tetragonal BaCu2O2 (space group I41/amd, no. 141), +4.5% shear deformation between [100] and [001]
functional: HSE06 hybrid DFT
calculated smallest direct gap: 2.582 eV
energy relative to the unstrained cell: 2.301 meV/atom
shear stress: 0.996 GPa

cubic VW (space group Fd-3m, no. 227), -0.75% (111) biaxial strain
functional: r2SCAN meta-GGA
lattice constant a: 6.146 Å
density: 13.44 g/cm³
mean distance to the nearest neighbour: 2.649 Å
shortest distance from W to its first shell of neighbours: 2.650 Å
longest distance from W to its first shell of neighbours: 2.693 Å
strain normal to the (111) plane: 1.053 %

cubic Ba2InPO6 (space group Fm-3m, no. 225)
functional: DFT-LDA
remark: without LO-TO splitting
highest zone-center phonon frequency: 758 cm⁻¹

trigonal CaScCu2Pb2 (space group P-3m1, no. 164)
functional: vdW-DF3-opt2
volume: 21.8 Å³ per atom

orthorhombic In2Ga4AlN7 (space group Imm2, no. 44)
functional: r2SCAN meta-GGA
remark: doubtful
mean electronic relative permittivity: 6.051
long-wavelength refractive index (mean over directions): 2.460

K3GeSe3 (space group C2/m), -3.6% biaxial strain in the (010) plane
functional: PET-MAD-S 1.6+D3(BJ) (machine-learned potential)
energy relative to the unstrained cell: 13.17 meV/atom
mean in-plane stress, positive in tension: -1.998 GPa

rhombohedral CdHfN2 (space group R-3m, no. 166)
functional: DFT (PBEsol)
elastic constant C33: 293.9 GPa
elastic constant C44: 27.03 GPa
Poisson's ratio (Hill average): 0.342

Rb4AuBr3 (space group Cmmm)
functional: r2SCAN meta-GGA
calculated band gap: 3.73 eV